With transition-state theory on r2SCAN+rVV10, we obtain for the reaction Si-O + HCl → Si-Cl + H-O of one molecule with one Si-O bond in amorphous Al2SiO5 (at one 1.61 Å bond picked as typical, with the attacked Si bonded to 4 O, and the leaving O to 2 Si at an angle of 144° to the bond) (remark: not checked against measurements; a learned potential made the glass; other bonds change too; the search is unsure in glasses with a metal; rough, as the saddle's unstable mode wasn't resolved; includes a lasting rearrangement of the glass; no tunnelling or back reaction) a common logarithm of the rate per bond in s⁻¹ at sorption equilibrium with 1 bar of gas at 400 °C of -13.9 and a common logarithm of the rate per bond in s⁻¹ at sorption equilibrium with 1 bar of gas at 900 °C of -5.8.